Simulation summary

We ran HSE on F at the O position complexed with Ca at the Al position (F_O–Ca_Al) in alpha-Al2O3 (charge -1, spin 1/2, about C1 symmetry, nucleus: Al with 5 O at 1.83 to 2.03 Å, with the most spin) (remark: this charge is never the stable one; the isotropic part lacks core polarization) and found that its isotropic ²⁷Al hyperfine coupling a is 763 MHz and its axial ²⁷Al hyperfine coupling b (A∥ = a + 2b) is 29.7 MHz.
We ran DD-PBE0 on HSE06 geometries on Ta at the Al position (Ta_Al) in wurtzite AlN (space group P6_3mc) (charge +1, spin 1/2, about Cs symmetry, nucleus: Al with 4 N at 1.87 to 1.89 Å, 3.22 Å from the atom with the most spin, mean of 2 alike) (remark: the isotropic part lacks core polarization) and found that its isotropic ²⁷Al hyperfine coupling a is 8.26 MHz and its axial ²⁷Al hyperfine coupling b (A∥ = a + 2b) is 0.94 MHz.
When C at the O position complexed with Al at the Zr position (C_O–Al_Zr) in baddeleyite (ZrO2) (charge +2, spin 1/2, on the O site with 3 Zr at a mean 2.09 Å, about C1 symmetry, nucleus: Al with 4 O at 1.81 to 1.94 Å and 1 C at 1.94 Å, part of the defect, 1.94 Å from the atom with the most spin) is calculated with r2SCAN on HSE06 geometries (remark: the isotropic part lacks core polarization), the isotropic ²⁷Al hyperfine coupling a is 94.4 MHz and the axial ²⁷Al hyperfine coupling b (A∥ = a + 2b) is 7.82 MHz.
We ran HSE on Ga at the In position complexed with Al at the In position (Ga_In–Al_In) in bixbyite In2O3 (charge +1, spin 1/2, on the In site with 6 O at a mean 2.18 Å and the In site with 6 O at a mean 2.19 Å, about C1 symmetry, nucleus: Al with 6 O at 1.91 to 2.05 Å, part of the defect, 1.96 Å from the atom with the most spin) (remark: the isotropic part lacks core polarization) and found that its isotropic ²⁷Al hyperfine coupling a is -21.8 MHz and its axial ²⁷Al hyperfine coupling b (A∥ = a + 2b) is 1.02 MHz.
When Ti at the Hf position complexed with Al at the Hf position (Ti_Hf–Al_Hf) in baddeleyite-type HfO2 (charge 0, spin 1/2, about C1 symmetry, nucleus: Al with 6 O at 1.85 to 2.10 Å, part of the defect, 2.1 Å from the atom with the most spin) is calculated with r2SCAN on HSE06 geometries (remark: a lower, rearranged state exists; the isotropic part lacks core polarization), the isotropic ²⁷Al hyperfine coupling a is -15.4 MHz and the axial ²⁷Al hyperfine coupling b (A∥ = a + 2b) is 0.69 MHz.